Sn2GeSi, (010) film, about 8 Å thick (on the ordered crystal's own axes), with As for the outermost Ge; LDA; work function 4.5 eV
Sn<sub>3</sub>GeS<sub>4</sub>Se<sub>4</sub> [P3m1], 2D sheet, layer count 2; HSE06@PBE; calculated band gap 1.0 eV
(110) Al<sub>2</sub>Co<sub>2</sub>Ti surface [I4mm], 6.0 Å slab; revPBE; work function 4.2 eV
AgTl [Pm-3m]; PBEsol; volume 22 Å³/atom
Tl<sub>2</sub>SnCl<sub>6</sub> (thallium hexachlorostannate) [Fm-3m]; GLLB-SC; calculated smallest direct gap 4.645 eV
ZrN (zirconium(III) nitride) [Cmcm], at a (11-20) biaxial strain of -1.5%; r2SCAN; density of states within about 0.4 eV of the Fermi level 0.234 states/eV per atom
In2TeSe [R3m], sheet, 1 layer; PBE+D4; cleavage energy 0.3 J/m2
Pt<sub>2</sub>GeSi [P2<sub>1</sub>/m]; LDA (remark: doubtful: it includes the strain energy of another functional's geometry); energy of formation -0.6 eV/atom
Hg₃ZnSeSTe₂ [Cm]; Stillinger-Weber (force field); volume 28 Å³/atom
Ge<sub>7</sub>Si<sub>3</sub> [Cm], substitutional P impurity at the Si site (site 1 of 3), 1 out of 9; PBEsol; lattice constant a 6.883 Å; lattice constant b 3.974 Å; lattice constant c 16.30 Å; mean distance from the doped site to its 4 nearest neighbours 2.424 Å; change in volume per atom 0.241 %
CaSi, (001) film, about 8 Å thick, with Ba for the outermost Ca; PBE; work function 2.1 eV
SnHfO<sub>4</sub> [Pmmm]; PBEsol; lattice constant a 3.200 Å; lattice constant b 6.784 Å; lattice constant c 6.795 Å; density 8.132 g/cm³; mean distance to the nearest neighbour 2.073 Å; mean distance from Sn to its 6 nearest neighbours 2.075 Å
In<sub>2</sub>Si<sub>2</sub>O<sub>7</sub> (indium pyrosilicate) [C2/m]; HSE06@PBE; calculated band gap 4.5 eV
3R-moly disulfide [R3m], 2D sheet, layer count 3; HSE06@PBE; calculated band gap 1.5 eV
GaS (gallium monosulfide) [P6<sub>3</sub>mc], substitutional Bi impurity at the S site (site 1 of 4), 1 out of 24; PBEsol+D3(BJ) (remark: doubtful: the moment doesn't fit the electron count, so bands are partly filled on this k-mesh); net spin moment of the cell 0.750 μB; largest spin moment on one atom 0.153 μB
(100) SnSiO<sub>4</sub> surface [P-42<sub>1</sub>m], 9.1 Å slab; LAK (remark: doubtful: it includes the strain energy of another functional's geometry); surface energy 1.0 J/m2
aluminum chloride [C2/m, monoclinic], ultrathin sheet, N = 4 layers; PET-MAD-S 1.6+D3(BJ) (machine-learned potential); cleavage energy 0.2 J/m2
cubic perovskite rubidium magnesium trifluoride [Pm-3m], neutral Rb vacancy, 35-atom supercell, referenced to the pure elements; PBE; defect formation energy 6.3 eV
RbCsH<sub>4</sub>P<sub>2</sub>O<sub>8</sub> [Pm]; revPBE (remark: doubtful: it includes the strain energy of another functional's geometry); energy of mixing from CsH2PO4 and RbH2PO4 in the P21/m structure 1.511 meV/atom
(100) Ti<sub>5</sub>C<sub>2</sub>N<sub>3</sub> surface [C2/m], 8.7 Å slab; PBE; density of states within about 0.2 eV of the Fermi level 0.512 states/eV per atom
FeI<sub>2</sub> (iron diiodide) [P-3m1], 2D sheet, 1 layer thick; rVV10; mean distance to the nearest neighbour 2.851 Å; height between the outermost atoms 3.281 Å; lattice constant a 4.039 Å
BiSb<sub>3</sub>S<sub>3</sub>Te<sub>3</sub>, substitutional Sn impurity at the Sb site (site 2 of 3) in a sheet, 1 out of 6; r2SCAN (remark: doubtful); work function 5.0 eV
Pd (palladium), neutral native Pd interstitial, 27-atom supercell, referenced to the pure elements; GFN1-xTB (tight binding); defect formation energy 3.5 eV
Ga<sub>4</sub>SbAs<sub>3</sub> [P-43m]; PBE; energy of formation -0.3 eV/atom
(110) PdCoFe<sub>2</sub> surface [P4/mmm], 7.8 Å slab; WC; work function 4.7 eV
HgCdS<sub>2</sub> [Cm], substitutional Mn impurity at the Cd site, doped with 12.5% manganese and biaxially strained by +0.8% in the (10-10) plane; PBEsol; net spin moment of the cell 4.985 μB; largest spin moment on one atom 4.146 μB
CdMnTe2 [Cm], neutral Te vacancy (next to 3 Cd and 1 Mn), 32-atom cell, from the pure elements; r2SCAN (remark: doubtful: it includes the strain energy of another functional's geometry); defect formation energy 2.3 eV
(11-20) IrMo surface [P-6m2], 9.6 Å slab; PBE; density of states within about 0.2 eV of the Fermi level 0.975 states/eV per atom
MoNbS<sub>4</sub>, 2D sheet, with -1% equibiaxial strain applied in the sheet plane; PBE; work function 6.0 eV
InH<sub>3</sub>O<sub>3</sub> [P6<sub>3</sub>/m]; B3LYP; calculated band gap 4.5 eV; vs expt.: InH3O3 (Im-3): band gap = 5.17 eV
Sb<sub>4</sub>SeTe<sub>5</sub> [P2/m], 2D sheet, layer count 2; LDA; ionization energy 4.8 eV
NbN (niobium(III) nitride), slab cut parallel to the (11-20) plane, roughly 8 angstroms thick; PBEsol; work function 4.0 eV